crystal, symmetry, system, theory, remark, result
Heusler InAu2Gd(110) slab, -, t_film = 9.8 Å, DFT-r2SCAN, doubtful: it includes the strain energy of another functional's geometry, surface energy γ 0.98 J/m2
TiMnF6, Fm-3m, -, r2SCAN+rVV10, -, average volume per atom 15.4 Å^3/atom
Co4ZrMg, F-43m, "aluminum substitutional on magnesium (Al_Mg), sublattice concentration 1/4", r2SCAN+rVV10, -, DOS within ~0.4 eV of EF 0.895 states/eV per atom; degree of spin polarisation around EF -49.14 %; maximum site-projected spin moment 1.663 μ_B
Al2Ga2P3As, C2, "neutral antisite phosphorus on the arsenic sublattice (P_As), 32-site supercell", DD-RSH-CAM, -, computed widest DOS gap near the Fermi level EF 2.169 eV; computed E_gap (HOMO-LUMO) 2.169 eV